Calculated properties

amorphous In-Ga-Zn-O (In:Ga:Zn = 3:2:1), Ga atom (bonded to 4 O; 3.12 Å from the defect) at interstitial H (charge -1; as H on metal; nearest metals Zn at 1.7 Å, Zn at 1.8 Å, Ga at 3.1 Å, Zn at 3.1 Å and Ga at 3.2 Å) by HSE06 on r2SCAN geometries (remark: such values missed their lab check; a learned potential made the glass; usually not the lowest form at this charge; the sign means little, as η is near 1) -> ⁷¹Ga quadrupole coupling C_Q (eQV_zz/h) -16.6 MHz
amorphous gallium zinc oxide with an atomic Ga:Zn ratio of 5:1, Ga atom (bonded to 4 O; 3.97 Å from the defect) at interstitial H (charge -1; as H on metal; nearest metals Ga at 1.6 Å, Ga at 2.7 Å, Ga at 3.2 Å, Ga at 3.2 Å and Zn at 3.4 Å) by DFT-r2SCAN (remark: such values missed their lab check; a learned potential made the glass; usually not the lowest form at this charge; includes a lasting rearrangement of the glass; the sign means little, as η is near 1) -> ⁷¹Ga quadrupole coupling C_Q (eQV_zz/h) 13.9 MHz, asymmetry parameter of the nuclear quadrupole interaction 0.97
amorphous Ga2O3, Ga atom (bonded to 5 O; 3.32 Å from the defect) at an O vacancy (charge 0; the missing O was bonded to 3 Ga; nearest metals Ga at 2.1 Å, Ga at 2.1 Å, Ga at 2.3 Å, Ga at 3.0 Å and Ga at 3.2 Å) by LAK on r2SCAN geometries (remark: such values missed their lab check; a learned potential made the glass) -> ⁷¹Ga quadrupole coupling C_Q (eQV_zz/h) 17.5 MHz
amorphous indium gallium oxide with an atomic In:Ga ratio of 1:5, Ga atom (bonded to 5 O at 1.86 to 2.05 Å), undefected host, quenched structure no. 3 by LAK on r2SCAN geometries (remark: such values missed their lab check; a learned potential made the glass) -> ⁷¹Ga quadrupole coupling C_Q (eQV_zz/h) -15.1 MHz
amorphous indium gallium oxide with an atomic In:Ga ratio of 1:2, Ga atom (neighbours O at 1.78, 1.90 and 1.97 Å; H at 1.54 Å; nearest metal Ga at 2.94 Å; 1.54 Å from the defect) at an O vacancy with one H 4.3 Å away (charge +1; as H on metal; the missing O was bonded to 1 In and 2 Ga; the metals nearest to the vacant site are Ga at 1.9 Å, In at 2.0 Å, Ga at 2.3 Å, In at 2.9 Å and Ga at 3.5 Å) by DFT-r2SCAN (remark: such values missed their lab check; a learned potential made the glass) -> ⁷¹Ga quadrupole coupling C_Q (eQV_zz/h) -31.1 MHz, asymmetry parameter of the nuclear quadrupole interaction 0.76
amorphous In-Ga-Zn-O (In:Ga:Zn = 2:3:1), Ga atom (bonded to 4 O; 3.76 Å from the defect) at an O vacancy (charge +2; the missing O was bonded to 1 In, 1 Ga and 1 Zn; nearest metals Zn at 1.7 Å, Ga at 1.9 Å, In at 2.3 Å, Ga at 3.5 Å and Ga at 3.8 Å) by DFT-r2SCAN (remark: such values missed their lab check; a learned potential made the glass) -> ⁷¹Ga quadrupole coupling C_Q (eQV_zz/h) -14.2 MHz, asymmetry parameter of the nuclear quadrupole interaction 0.74
amorphous indium gallium oxide with an atomic In:Ga ratio of 1:1, Ga atom (bonded to 4 O; 3.76 Å from the defect) at an O vacancy with one H 3.0 Å away (charge +1; as H on metal; the missing O was bonded to 2 In and 2 Ga; the metals nearest to the vacant site are In at 2.2 Å, Ga at 2.4 Å, Ga at 2.4 Å, In at 2.8 Å and Ga at 3.4 Å) by LAK on r2SCAN geometries (remark: such values missed their lab check; a learned potential made the glass; the sign means little, as η is near 1) -> ⁷¹Ga quadrupole coupling C_Q (eQV_zz/h) 26.6 MHz
amorphous indium gallium oxide with an atomic In:Ga ratio of 2:1, Ga atom (bonded to 6 O; 3.72 Å from the defect) at an O vacancy holding one H (charge +1; as H on metal; the missing O was bonded to 4 In; nearest metals In at 2.2 Å, In at 2.2 Å, In at 2.4 Å, In at 2.6 Å and In at 3.6 Å) by DFT-r2SCAN (remark: such values missed their lab check; a learned potential made the glass) -> ⁷¹Ga quadrupole coupling C_Q (eQV_zz/h) -12.1 MHz, asymmetry parameter of the nuclear quadrupole interaction 0.74
amorphous In-Ga-Zn-O (In:Ga:Zn = 1:4:1), Ga atom (bonded to 5 O; 3.48 Å from the defect) at an O vacancy holding one H (charge +1; as H on metal; the missing O was bonded to 3 Ga and 1 Zn; nearest metals Ga at 1.8 Å, Ga at 2.0 Å, Ga at 2.4 Å, Zn at 2.6 Å and Ga at 3.6 Å) by HSE06 on r2SCAN geometries (remark: such values missed their lab check; a learned potential made the glass) -> ⁷¹Ga quadrupole coupling C_Q (eQV_zz/h) 15.9 MHz
amorphous In-Ga-Zn-O (In:Ga:Zn = 2:1:1), Ga atom (bonded to 4 O; 3.75 Å from the defect) (the lower in coupling of 2 such) at an O vacancy holding one H (charge -1; as H on metal; the missing O was bonded to 2 In and 1 Ga; nearest metals In at 2.0 Å, In at 2.1 Å, Ga at 2.1 Å, Zn at 2.7 Å and Zn at 3.2 Å) by HSE06 on r2SCAN geometries (remark: such values missed their lab check; a learned potential made the glass; it may ionize in a larger cell; metals trap two of the electrons, and in HSE06 such forms are almost never as stable as charge +1) -> ⁷¹Ga quadrupole coupling C_Q (eQV_zz/h) -5.2 MHz
amorphous gallium zinc oxide with an atomic Ga:Zn ratio of 1:1, Ga atom (bonded to 4 O at 1.80 to 1.91 Å), undefected host, quenched structure no. 3 by r2SCAN with semicore states (remark: such values missed their lab check; a learned potential made the glass; the sign means little, as η is near 1) -> ⁷¹Ga quadrupole coupling C_Q (eQV_zz/h) 16.1 MHz
amorphous In-Ga-Zn-O (In:Ga:Zn = 5:1:6), Ga atom (bonded to 4 O; 2.67 Å from the defect) at interstitial H (charge +1; as a hydroxyl; nearest metals Zn at 2.4 Å, Zn at 2.4 Å, In at 2.6 Å, Ga at 2.7 Å and In at 2.9 Å) by DFT-r2SCAN (remark: such values missed their lab check; a learned potential made the glass) -> ⁷¹Ga quadrupole coupling C_Q (eQV_zz/h) 7.7 MHz, asymmetry parameter of the nuclear quadrupole interaction 0.76